DFT results

compound  system  method  remark  E(TS) w.r.t. isolated passivated site (q = 0) + gas-phase H2O [eV]  product-state energy referenced to the isolated neutral passivated defect and gaseous H2O [eV]
Si dangling bond backed by three C near the nitrided SiO2/4H-SiC interface on the polar faces  0.7 Å into the 4H-SiC from interface 1, the Si face, (0001), of 4H-SiC against nitrided SiO2, total charge 0, reaction: Si-F + H2O → Si-OH + HF  RPBE  one path at one site in one model; an end point may not be fully relaxed; not checked against measurements  2.34  0.56